Task: estimate the GAM result for In3AgSb2Te2 (No. 115) (+2% biaxial strain in the (001) plane).
Answer: strain-induced change in total energy 3.681 meV per atom and average in-plane normal stress (+ tensile, − compressive) 0.796 GPa

Q: What does rVV10 give for PtS (P42/mmc) (+1% uniaxial strain along [100])?
A: The strain-induced change in total energy is 0.856 meV per atom and the axial stress under uniaxial loading (tensile positive) is 1.426 GPa.

Task: estimate the HSE12s result for InHgPTe (No. 160) (+3% biaxial strain in the (10-10) plane, other dimensions held).
Answer: strain-induced change in total energy 20.28 meV per atom and average in-plane normal stress (+ tensile, − compressive) 3.391 GPa

Task: estimate the SevenNet-0+D3(BJ) (machine-learned potential) result for Sn4SiGe3 (Cm) (-0.5% uniaxial strain along [001]).
Answer: strain-induced change in total energy 0.077 meV per atom and axial stress under uniaxial loading (tensile positive) -0.176 GPa

Q: What does r2SCAN give for ordered Mg0.125Zn0.875O (No. 156) (-1.5% biaxial strain in the (0001) plane)?
A: The strain-induced change in total energy is 3.726 meV per atom and the average in-plane normal stress (+ tensile, − compressive) is -3.406 GPa.

Q: What does r2SCAN give for 6H-SiC (+1% biaxial strain in the (11-20) plane)?
A: The strain-induced change in total energy is 3.662 meV per atom and the average in-plane normal stress (+ tensile, − compressive) is 5.598 GPa.

Task: estimate the PET-OMAD-S (machine-learned potential) result for ordered In0.5Ga0.5As0.75Sb0.25 (No. 156) (+0.8% uniaxial strain along [1-100]).
Answer: strain-induced change in total energy 0.306 meV per atom and axial stress under uniaxial loading (tensile positive) 0.466 GPa

Q: What does PBEsol give for ordered Si0.3Ge0.7 (No. 160) (+1% biaxial strain in the (0001) plane)?
A: The strain-induced change in total energy is 2.449 meV per atom and the average in-plane normal stress (+ tensile, − compressive) is 1.759 GPa.

Q: What does LDA give for Li4NCl (No. 166) (-0.5% biaxial strain in the (0001) plane)?
A: The strain-induced change in total energy is 0.297 meV per atom and the average in-plane normal stress (+ tensile, − compressive) is -0.650 GPa.

Task: estimate the r2SCAN result for B4N2PAs (R3m) (+1.6% uniaxial strain along [11-20]).
Answer: strain-induced change in total energy 1.977 meV per atom and axial stress under uniaxial loading (tensile positive) 4.300 GPa

Task: estimate the EAM (force field) result for Mo5Ta (No. 10) (+2% uniaxial strain along [100]).
Answer: strain-induced change in total energy 5.831 meV per atom and axial stress under uniaxial loading (tensile positive) 5.886 GPa

Q: What does PET-MAD-S 1.6 (machine-learned potential) give for 4H-ZnS (P63mc) (+2% uniaxial strain along [11-20])?
A: The strain-induced change in total energy is 2.087 meV per atom and the axial stress under uniaxial loading (tensile positive) is 1.753 GPa.

Q: What does PBEsol give for InGaPSb (P3m1) (+6.75% shear strain between [0001] and [1-100])?
A: The strain-induced change in total energy is 8.902 meV per atom and the stress in shear is 1.559 GPa.

Task: estimate the r2SCAN result for Cu2CdSnTe4 (I-42m) (-1.6% uniaxial strain along [001]).
Answer: strain-induced change in total energy 0.885 meV per atom and axial stress under uniaxial loading (tensile positive) -0.569 GPa

Task: estimate the r2SCAN result for Ca5B3O9F (Cm) (+1.5% uniaxial strain along [010]).
Answer: strain-induced change in total energy 1.138 meV per atom and axial stress under uniaxial loading (tensile positive) 1.936 GPa

Q: What does PET-OMat-S+D3(BJ) (machine-learned potential) give for RuLaBa2O6 (No. 148) (-1% uniaxial strain along [0001]) (remark: not the ground state)?
A: The strain-induced change in total energy is 0.568 meV per atom and the axial stress under uniaxial loading (tensile positive) is -1.162 GPa.

Q: What does PET-OMat-S (machine-learned potential) give for antifluorite Mg2C (+2.25% biaxial strain in the (110) plane)?
A: The strain-induced change in total energy is 7.001 meV per atom and the average in-plane normal stress (+ tensile, − compressive) is 3.761 GPa.

Q: What does LDA give for NbAlO4 (No. 65) (+3% uniaxial strain along [100])?
A: The strain-induced change in total energy is 15.77 meV per atom and the axial stress under uniaxial loading (tensile positive) is 16.75 GPa.

Q: What does r2SCAN give for CaSiTeO6 (No. 188) (+4.5% uniaxial strain along [0001])?
A: The strain-induced change in total energy is 10.95 meV per atom and the axial stress under uniaxial loading (tensile positive) is 6.383 GPa.

Q: What does rigid-ion Morse (force field) give for ordered Mg0.5Zn0.5O (No. 141) (-2.25% biaxial strain in the (001) plane)?
A: The strain-induced change in total energy is 11.02 meV per atom and the average in-plane normal stress (+ tensile, − compressive) is -8.976 GPa.

Task: estimate the PET-MAD-S 1.6+D3(BJ) (machine-learned potential) result for ordered Ga0.875Al0.125S (No. 156) (+0.5% uniaxial strain along [11-20]).
Answer: strain-induced change in total energy 0.195 meV per atom and axial stress under uniaxial loading (tensile positive) 0.564 GPa

Task: estimate the MS-B86bl result for rock-salt CdS (No. 225) (-0.5% uniaxial strain along [111]).
Answer: strain-induced change in total energy 0.217 meV per atom and axial stress under uniaxial loading (tensile positive) -0.454 GPa

Q: What does BEEF-vdW give for Bi2Cs2O5 (No. 1) (-1.5% uniaxial strain along [100])?
A: The strain-induced change in total energy is 0.912 meV per atom and the axial stress under uniaxial loading (tensile positive) is -0.851 GPa.

Q: What does LDA give for Be3HgS2Se2 (No. 25) (+1.6% biaxial strain in the (001) plane, other dimensions held)?
A: The strain-induced change in total energy is 4.672 meV per atom and the average in-plane normal stress (+ tensile, − compressive) is 2.674 GPa.

Task: estimate the rev-vdW-DF2 result for ordered Hf0.5Zr0.5S2 (No. 12) (-4.5% uniaxial strain along [010]).
Answer: strain-induced change in total energy 20.53 meV per atom and axial stress under uniaxial loading (tensile positive) -6.529 GPa

Q: What does PBEsol give for wurtzite GaAs (-3% biaxial strain in the (11-20) plane)?
A: The strain-induced change in total energy is 19.67 meV per atom and the average in-plane normal stress (+ tensile, − compressive) is -4.544 GPa.

Task: estimate the PET-OMat-S (machine-learned potential) result for Cr3Si (Pm-3n) (-3.6% biaxial strain in the (001) plane).
Answer: strain-induced change in total energy 52.50 meV per atom and average in-plane normal stress (+ tensile, − compressive) -21.76 GPa

Q: What does LDA give for MgK2H3F (No. 71) (-1% biaxial strain in the (001) plane)?
A: The strain-induced change in total energy is 0.975 meV per atom and the average in-plane normal stress (+ tensile, − compressive) is -0.896 GPa.

Q: What does PBEsol give for ScAlN2 (Pmc21) (+1.5% uniaxial strain along [010])?
A: The strain-induced change in total energy is 0.950 meV per atom and the axial stress under uniaxial loading (tensile positive) is 1.713 GPa.

Task: estimate the r2SCAN result for alpha-SnS (+1% uniaxial strain along [001]).
Answer: strain-induced change in total energy 0.130 meV per atom and axial stress under uniaxial loading (tensile positive) 0.148 GPa

Task: estimate the r2SCAN result for SnCa2Te3 (No. 71) (+2% uniaxial strain along [010], other dimensions held).
Answer: strain-induced change in total energy 3.816 meV per atom and axial stress under uniaxial loading (tensile positive) 1.789 GPa

Q: What does PBEsol give for Al2ZrO5 (Cmcm) (+1% biaxial strain in the (001) plane)?
A: The strain-induced change in total energy is 2.095 meV per atom and the average in-plane normal stress (+ tensile, − compressive) is 3.000 GPa.